## HF-covered tetragonal SrTiO3(001), TiO2-terminated, at 9.9 HF per nm², starting from the bare surface, reaction HF(g) → HF(surface, split or whole), simulation cell with a 1.21 nm² cross-section parallel to the surface
RPBE//r2SCAN+rVV10 results
remark: not checked against measurements; a rebuilt layer, which a real surface needn't reach
coverage-averaged reaction energy, 0 → this coverage: -1.18 eV
coverage-averaged reaction energy, 7.4 nm⁻² → this coverage: -0.80 eV

## first intermediate (IM1) of the aqueous ZrF3-OZr(OH)3 + HF reaction (Zr–O cleavage, ZrO2 cluster model), 3 further explicit waters, etchant at 1 mol/L, a path on which the metal first binds the new group; at this point: with the bond whole and a new group other than water on the metal
B3LYP-D4/C-PCM results
length of the Zr–O bond to the leaving group: 1.968 Å

## rock salt magnesia, pair made of Na at the Mg position and H at an interstitial site, charge -1, spin 1/2, about C3v symmetry, nucleus: Mg with 1 H at 1.86 Å and 6 O at 2.09 to 2.19 Å, 1.86 Å from the atom with the most spin, mean of 3 alike
DD-PBE0 on HSE06 geometries results
remark: this charge is never the stable one; the isotropic part lacks core polarization
isotropic part of the ²⁵Mg hyperfine tensor: 2.45 MHz
anisotropic ²⁵Mg hyperfine coupling constant b (A∥ = a + 2b): -0.85 MHz

## amorphous In-Ga-Zn-O (In:Ga:Zn = 2:1:1), O atom (bonded to 2 In, 1 Ga and 1 Zn; 2.91 Å from the defect) at an O vacancy with one H 2.2 Å away (charge -1; as H on metal; the missing O was bonded to 1 In and 2 Ga; the metals nearest to the vacant site are Ga at 1.0 Å, Ga at 1.8 Å, In at 2.7 Å, In at 3.0 Å and Zn at 3.4 Å)
r2SCAN results
remark: not checked against measurements; a learned potential made the glass; metals trap two of the electrons, and in HSE06 such forms are almost never as stable as charge +1; without the cell's charged background, about 0.2 eV higher per unit of positive charge; with the core hole its sign may differ
initial-state contribution to the O 1s binding energy shift from the average over O atoms in the defect-free film: 0.33 eV
defect-induced initial-state shift in the O 1s binding energy of the same atom: -0.17 eV

## atomic Al adsorbed on Al/Rh-terminated RhAl(110) precovered with 5.9 Al(CH3) per nm², 1.01 nm² of surface per periodic cell
optB88-vdW//rev-vdW-DF2 results
remark: the same calculation in rev-vdW-DF2 missed its lab check on clean surfaces
formation energy relative to Al(s): 0.41 eV
change in adsorbate binding energy from the clean surface (positive = weakened, negative = strengthened): 1.06 eV

## bare Ta(110), surface Ta atom (bonded to 9 Ta, and to N of the adsorbate; 0.1 Å above the adsorbate-free surface's top heavy atom; one of 2 alike) beside adsorbed atomic N, coverage 0.81 per nm²
PBEsol ΔSCF on r2SCAN+rVV10 geometries results
Ta 4f7/2 core-level binding energy relative to EF (calibrated against one experimental peak): 22.02 eV
XPS chemical shift of Ta 4f7/2 from the substrate component: 0.45 eV

## amorphous In-Ga-Zn-O (In:Ga:Zn = 2:1:2), O atom (neighbours Ga at 1.82 Å (which has 4 O), Zn at 2.01 Å (4 O), In at 2.28 Å (5 O), In at 2.46 Å (6 O); 3.28 Å from the defect) at an O vacancy (charge +2; the missing O was bonded to 3 In; nearest metals In at 2.3 Å, In at 2.4 Å, In at 2.5 Å, Zn at 3.2 Å and In at 3.4 Å)
HSE06 on r2SCAN geometries results
remark: such values missed their lab check; a learned potential made the glass; includes a lasting rearrangement of the glass
¹⁷O quadrupolar coupling constant C_Q: 3.15 MHz
quadrupolar asymmetry parameter ηQ: 0.65

## bare AlN(10-10), gain peak (mostly the rock of CH3 bonded to N; the 2nd highest in wavenumber of 3 such) in the infrared difference spectrum (after less before, reacting groups only, field normal to the surface, 20 cm-1 line width) of the step Hf(NMe2)4 → Hf(NMe2)3* + NMe2*, 0.9 nm² cell
r2SCAN+rVV10 results
remark: the product may have lower forms
harmonic vibrational frequency: 1223 cm-1